DFT results

Formula	Case	Theory	Remark	Result
MgO(111) (hydroxylated, bridging OH: 13.1 nm⁻²)	Ti atom (in Cl3Ti; bonded to 3 Cl, and to 3 O of the surface) of the adsorbed product of the step O-H* + TiCl4 → O-TiCl3* + HCl, surface coverage 1.09 nm⁻²	r²SCAN ΔSCF on r²SCAN+rVV10 geometries	not checked against measurements; the product may have lower forms; less sure for a transition metal in a compound	initial-state contribution to the Ti 2p3/2 core-level shift relative to Ti bonded to 4 Cl in gas-phase TiCl4 -3.38 eV
bare rutile TiO2(110)	surface Ti atom (bonded to 5 O, and to Cl of the adsorbate; 1.3 Å below the adsorbate-free surface's top heavy atom; one of 2 alike) beside the adsorbed product of the step Si2Cl6 → SiCl3* + SiCl3* (SiCl3 = trichlorosilyl), coverage 0.87 per nm²	r²SCAN ΔSCF on r²SCAN+rVV10 geometries	its lab check passed, but had no case like this; the product may have lower forms; less sure for a transition metal in a compound	Ti 2p3/2 XPS shift due to initial-state effects, measured from the substrate's own peak 0.10 eV